Calculated properties

Within PET-OMAD-S (machine-learned potential), Be2Zn3S2Se3 (R3m) is found to have a Hill-averaged shear modulus GH of 35.78 GPa, a Young's modulus E in the Hill approximation of 92.16 GPa, an elastic stiffness constant C11 of 123.1 GPa, an elastic stiffness constant C12 of 47.34 GPa, an elastic stiffness constant C13 of 40.98 GPa and an elastic stiffness constant C33 of 147.6 GPa.
Within r2SCAN, CaPdSb2O6 (R3) (remark: doubtful: this method may have relaxed the cell to another structure than the given one) is found to have a Hill-averaged shear modulus GH of 19.89 GPa, a Young's modulus E in the Hill approximation of 52.33 GPa, an elastic stiffness constant C11 of 121.7 GPa, an elastic stiffness constant C12 of 52.03 GPa and an elastic stiffness constant C13 of 20.71 GPa.
Within PBEsol, Cd2Si3GeO10 (P-1) is found to have a Hill-averaged shear modulus GH of 75.59 GPa, a Young's modulus E in the Hill approximation of 194.6 GPa, an isotropic Poisson ratio (VRH) of 0.287, a longitudinal acoustic velocity (polycrystalline average) of 6.858 km/s and a transverse acoustic velocity vT in polycrystalline form of 3.747 km/s.
SrSnP2O8 (C2/m) was studied in SevenNet-l3i5 (machine-learned potential), where its Hill-averaged shear modulus GH equals 40.62 GPa, its Young's modulus E in the Hill approximation equals 101.0 GPa, its isotropic Poisson ratio (VRH) equals 0.243, its longitudinal acoustic velocity (polycrystalline average) equals 5.514 km/s, its transverse acoustic velocity vT in polycrystalline form equals 3.214 km/s and its elastic Debye temperature θD equals 441.0 K.
SrRu2P2 (I4/mmm) was studied in PET-OMAD-S (machine-learned potential), where its Hill-averaged shear modulus GH equals 56.63 GPa, its Young's modulus E in the Hill approximation equals 139.8 GPa, its elastic stiffness constant C11 equals 239.2 GPa, its elastic stiffness constant C12 equals 88.97 GPa, its elastic stiffness constant C13 equals 48.52 GPa and its elastic stiffness constant C33 equals 78.13 GPa.
Within PET-OMat-S+D3(BJ) (machine-learned potential), ordered CdS0.75Te0.25 (Pm) is found to have a Hill-averaged shear modulus GH of 14.03 GPa, a Young's modulus E in the Hill approximation of 38.65 GPa, a Γ-point frequency of the computational cell's topmost phonon branch of 283.5 cm⁻¹, an isotropic Poisson ratio (VRH) of 0.378, a longitudinal acoustic velocity (polycrystalline average) of 3.739 km/s and a transverse acoustic velocity vT in polycrystalline form of 1.657 km/s.
Within PET-OMat-S (machine-learned potential), ZnAgGaSe2S (P1) is found to have a Hill-averaged shear modulus GH of 21.63 GPa, a Young's modulus E in the Hill approximation of 57.26 GPa, an isotropic Poisson ratio (VRH) of 0.323, a longitudinal acoustic velocity (polycrystalline average) of 4.062 km/s, a transverse acoustic velocity vT in polycrystalline form of 2.075 km/s and an elastic Debye temperature θD of 240.5 K.
CsRbLiBi (P21/m) was studied in PBEsol, where its Hill-averaged shear modulus GH equals 5.87 GPa, its Young's modulus E in the Hill approximation equals 15.14 GPa, its Γ-point frequency of the computational cell's topmost phonon branch equals 408.0 cm⁻¹, its isotropic Poisson ratio (VRH) equals 0.290, its longitudinal acoustic velocity (polycrystalline average) equals 2.143 km/s and its transverse acoustic velocity vT in polycrystalline form equals 1.166 km/s.
Within PBEsol, Ge4SSe2Te (Cmmm) is found to have a Hill-averaged shear modulus GH of 47.14 GPa, a Young's modulus E in the Hill approximation of 113.7 GPa, an isotropic Poisson ratio (VRH) of 0.205, a longitudinal acoustic velocity (polycrystalline average) of 4.692 km/s, a transverse acoustic velocity vT in polycrystalline form of 2.857 km/s and an elastic Debye temperature θD of 336.1 K.
Within MACE-MPA-0 (machine-learned potential), ordered CaMgSn0.5Ge0.5 (Imma) is found to have a Hill-averaged shear modulus GH of 26.75 GPa, a Young's modulus E in the Hill approximation of 66.23 GPa, a Γ-point frequency of the computational cell's topmost phonon branch of 267.3 cm⁻¹, an E_mix (ref. CaMgSn and CaMgGe, both P4/nmm) of 14.37 meV atom⁻¹, an isotropic Poisson ratio (VRH) of 0.238 and a longitudinal acoustic velocity (polycrystalline average) of 4.745 km/s.
ordered AlAs0.875Sb0.125 (P-4m2) was studied in PET-OMat-S+D3(BJ) (machine-learned potential), where its Hill-averaged shear modulus GH equals 37.88 GPa, its Young's modulus E in the Hill approximation equals 96.39 GPa, its elastic stiffness constant C11 equals 129.1 GPa, its elastic stiffness constant C12 equals 29.03 GPa, its elastic stiffness constant C13 equals 53.86 GPa and its elastic stiffness constant C33 equals 103.4 GPa.
AgGaAl5 (P4/mmm) was studied in MACE-MPA-0 (machine-learned potential), where its Hill-averaged shear modulus GH equals 14.86 GPa, its Young's modulus E in the Hill approximation equals 41.67 GPa, its elastic stiffness constant C11 equals 89.92 GPa, its elastic stiffness constant C12 equals 60.82 GPa, its elastic stiffness constant C13 equals 60.27 GPa and its elastic stiffness constant C33 equals 93.60 GPa.